Calculated properties

CaO3Zr (R-3, rhombohedral), temperature: 300 by Boltzmann equation in r2SCAN -> directionally averaged lattice thermal conductivity κL at room temperature from the r2SCAN phonon BTE 10.03 W/(m K), lattice thermal conductivity along the least conductive direction at room temperature (r2SCAN) 8.50 W/(m K), r2SCAN Boltzmann-transport lattice thermal conductivity anisotropy (highest/lowest direction) at room temperature 1.27, mean fractional phonon linewidth at room temperature from r²SCAN Boltzmann transport calculations 1.78 %, wave-like tunneling fraction of the lattice thermal conductivity at room temperature from the Boltzmann transport equation with r2SCAN 3.55 % [experimental value: CaO3Zr (Pnma): thermal conductivity = 4.6 W/(m K) (commercial dielectric ceramic grade)]
MgN2Ti (I-42d, tetragonal), temperature: 300 by Boltzmann equation in r2SCAN+rVV10 -> directionally averaged lattice thermal conductivity κL at room temperature from the r2SCAN phonon BTE 62.87 W/(m K), lowest directional κL at room temperature (r2SCAN+vdW) 60.1 W/(m K), r2SCAN Boltzmann-transport lattice thermal conductivity anisotropy (highest/lowest direction) at room temperature 1.14, mean fractional phonon linewidth at room temperature from r²SCAN Boltzmann transport calculations 0.38 %, wave-like tunneling fraction of the lattice thermal conductivity at room temperature from the Boltzmann transport equation with r2SCAN 0.93 %
MgO3Zn2 (P63mc, hexagonal), temperature: 300 by Boltzmann equation in r2SCAN -> directionally averaged lattice thermal conductivity κL at room temperature from the r2SCAN phonon BTE 35.13 W/(m K), lattice thermal conductivity along the least conductive direction at room temperature (r2SCAN) 25.8 W/(m K), r2SCAN Boltzmann-transport lattice thermal conductivity anisotropy (highest/lowest direction) at room temperature 1.55, mean fractional phonon linewidth at room temperature from r²SCAN Boltzmann transport calculations 0.84 %, wave-like tunneling fraction of the lattice thermal conductivity at room temperature from the Boltzmann transport equation with r2SCAN 0.48 %
AuBa2P (Fm-3m, cubic), temperature: 300 by Boltzmann equation in r2SCAN+rVV10 -> directionally averaged lattice thermal conductivity κL at room temperature from the r2SCAN phonon BTE 1.27 W/(m K), lattice contribution to the thermal conductivity along the least conducting axis at room temperature, calculated by solving the BTE with the r²SCAN functional 1.27 W/(m K), r2SCAN Boltzmann-transport lattice thermal conductivity anisotropy (highest/lowest direction) at room temperature 1.00, mean fractional phonon linewidth at room temperature from r²SCAN Boltzmann transport calculations 3.49 %, wave-like tunneling fraction of the lattice thermal conductivity at room temperature from the Boltzmann transport equation with r2SCAN 7.76 %
Co3Ge3RhSn3Te6 (R-3, rhombohedral), temperature: 300 by Boltzmann equation in r2SCAN -> directionally averaged lattice thermal conductivity κL at room temperature from the r2SCAN phonon BTE 3.46 W/(m K), lattice contribution to the thermal conductivity along the least conducting axis at room temperature, calculated by solving the BTE with the r²SCAN functional 3.34 W/(m K), r2SCAN Boltzmann-transport lattice thermal conductivity anisotropy (highest/lowest direction) at room temperature 1.11, mean fractional phonon linewidth at room temperature from r²SCAN Boltzmann transport calculations 0.67 %, wave-like tunneling fraction of the lattice thermal conductivity at room temperature from the Boltzmann transport equation with r2SCAN 5.24 %
GeSbScTe4 (Pnma, orthorhombic), temperature: 300 by Boltzmann equation in r2SCAN+rVV10 -> directionally averaged lattice thermal conductivity κL at room temperature from the r2SCAN phonon BTE 1.19 W/(m K), lattice contribution to the thermal conductivity along the least conducting axis at room temperature, calculated by solving the BTE with the r²SCAN functional 0.70 W/(m K), r2SCAN Boltzmann-transport lattice thermal conductivity anisotropy (highest/lowest direction) at room temperature 2.97, mean fractional phonon linewidth at room temperature from r²SCAN Boltzmann transport calculations 2.04 %, wave-like tunneling fraction of the lattice thermal conductivity at room temperature from the Boltzmann transport equation with r2SCAN 11.53 %
B3BiC3PdSc2 (R3, rhombohedral), temperature: 300 by Boltzmann equation in r2SCAN -> directionally averaged lattice thermal conductivity κL at room temperature from the r2SCAN phonon BTE 18.29 W/(m K), lattice thermal conductivity along the least conductive direction at room temperature (r2SCAN) 3.17 W/(m K), r2SCAN anisotropy ratio (max/min) of the lattice thermal conductivity κL at room temperature 8.1, r2SCAN average phonon linewidth-to-frequency ratio at room temperature 1.1 %, wave-like tunneling fraction of the lattice thermal conductivity at room temperature from the Boltzmann transport equation with r2SCAN 1.27 %
CuAu3Ga2Al2Te8 (P-4), temperature: 300 by Boltzmann equation in r2SCAN+rVV10 -> directionally averaged lattice thermal conductivity κL at room temperature from the r2SCAN phonon BTE 0.38 W/(m K), lattice contribution to the thermal conductivity along the least conducting axis at room temperature, calculated by solving the BTE with the r²SCAN functional 0.33 W/(m K), r2SCAN Boltzmann-transport lattice thermal conductivity anisotropy (highest/lowest direction) at room temperature 1.22, mean fractional phonon linewidth at room temperature from r²SCAN Boltzmann transport calculations 7.21 %
AgCuMgGeTe4 (I-4), temperature: 300 by Boltzmann equation in r2SCAN -> directionally averaged lattice thermal conductivity κL at room temperature from the r2SCAN phonon BTE 2.43 W/(m K), lattice contribution to the thermal conductivity along the least conducting axis at room temperature, calculated by solving the BTE with the r²SCAN functional 2.29 W/(m K), r2SCAN Boltzmann-transport lattice thermal conductivity anisotropy (highest/lowest direction) at room temperature 1.09, mean fractional phonon linewidth at room temperature from r²SCAN Boltzmann transport calculations 2.34 %, wave-like tunneling fraction of the lattice thermal conductivity at room temperature from the Boltzmann transport equation with r2SCAN 2.81 %
Be3Se2Te (Cmc21, orthorhombic), temperature: 300 by Boltzmann equation in r2SCAN+rVV10 -> directionally averaged lattice thermal conductivity κL at room temperature from the r2SCAN phonon BTE 40.20 W/(m K), lowest directional κL at room temperature (r2SCAN+vdW) 36.7 W/(m K), r2SCAN Boltzmann-transport lattice thermal conductivity anisotropy (highest/lowest direction) at room temperature 1.21, mean fractional phonon linewidth at room temperature from r²SCAN Boltzmann transport calculations 0.25 %, wave-like tunneling fraction of the lattice thermal conductivity at room temperature from the Boltzmann transport equation with r2SCAN 0.27 %
O12Sc4Zr3 (R3, rhombohedral), temperature: 300 by Boltzmann equation in r2SCAN -> directionally averaged lattice thermal conductivity κL at room temperature from the r2SCAN phonon BTE 3.64 W/(m K), lattice thermal conductivity along the least conductive direction at room temperature (r2SCAN) 3.30 W/(m K), r2SCAN Boltzmann-transport lattice thermal conductivity anisotropy (highest/lowest direction) at room temperature 1.28, mean fractional phonon linewidth at room temperature from r²SCAN Boltzmann transport calculations 3.27 %, wave-like tunneling fraction of the lattice thermal conductivity at room temperature from the Boltzmann transport equation with r2SCAN 22.08 %
BeB2O4 (R-3), temperature: 300, grain: 1000 by Boltzmann equation in r2SCAN -> directionally averaged lattice thermal conductivity κL at room temperature from the r2SCAN phonon BTE 97.06 W/(m K), lattice contribution to the thermal conductivity along the least conducting axis at room temperature, calculated by solving the BTE with the r²SCAN functional 80.95 W/(m K), r2SCAN Boltzmann-transport lattice thermal conductivity anisotropy (highest/lowest direction) at room temperature 1.60, mean fractional phonon linewidth at room temperature from r²SCAN Boltzmann transport calculations 0.22 %, wave-like tunneling fraction of the lattice thermal conductivity at room temperature from the Boltzmann transport equation with r2SCAN 1.14 %, κl,avg at room temperature and grain size d = 1000 nm from r²SCAN Boltzmann transport calculations 70.72 W/(m K)
zinc-blende PoZn, temperature: 300 by Boltzmann equation in r2SCAN+rVV10 -> directionally averaged lattice thermal conductivity κL at room temperature from the r2SCAN phonon BTE 10.83 W/(m K), lattice contribution to the thermal conductivity along the least conducting axis at room temperature, calculated by solving the BTE with the r²SCAN functional 10.83 W/(m K), r2SCAN Boltzmann-transport lattice thermal conductivity anisotropy (highest/lowest direction) at room temperature 1.00, mean fractional phonon linewidth at room temperature from r²SCAN Boltzmann transport calculations 0.97 %, wave-like tunneling fraction of the lattice thermal conductivity at room temperature from the Boltzmann transport equation with r2SCAN 0.89 %
AlGdO3 perovskite, temperature: 300 by Boltzmann equation in r2SCAN (remark: without scattering by spins) -> directionally averaged lattice thermal conductivity κL at room temperature from the r2SCAN phonon BTE 10.17 W/(m K), lattice thermal conductivity along the least conductive direction at room temperature (r2SCAN) 9.00 W/(m K), r2SCAN Boltzmann-transport lattice thermal conductivity anisotropy (highest/lowest direction) at room temperature 1.25
pyrochlore Hf2La2O7, temperature: 300 by Boltzmann equation in r2SCAN -> directionally averaged lattice thermal conductivity κL at room temperature from the r2SCAN phonon BTE 2.95 W/(m K), lattice contribution to the thermal conductivity along the least conducting axis at room temperature, calculated by solving the BTE with the r²SCAN functional 2.95 W/(m K), r2SCAN Boltzmann-transport lattice thermal conductivity anisotropy (highest/lowest direction) at room temperature 1.00, r2SCAN average phonon linewidth-to-frequency ratio at room temperature 4.1 %, proportion of the phonon thermal conductivity due to interband tunnelling at room temperature in r2SCAN 20 %
Ag2GeMgTe4 (I-42m, tetragonal), temperature: 300 by Boltzmann equation in r2SCAN+rVV10 -> directionally averaged lattice thermal conductivity κL at room temperature from the r2SCAN phonon BTE 0.90 W/(m K), lattice contribution to the thermal conductivity along the least conducting axis at room temperature, calculated by solving the BTE with the r²SCAN functional 0.68 W/(m K), r2SCAN Boltzmann-transport lattice thermal conductivity anisotropy (highest/lowest direction) at room temperature 1.47, mean fractional phonon linewidth at room temperature from r²SCAN Boltzmann transport calculations 4.79 %, wave-like tunneling fraction of the lattice thermal conductivity at room temperature from the Boltzmann transport equation with r2SCAN 11.94 %